Calculated properties

With HSE, we obtain for Cu2HgIn2S5 in Cm a theoretical minimum direct band gap of 0.757 eV and a directional harmonic mean hole mass ⟨1/m_h*⟩⁻¹ of 0.387 m0.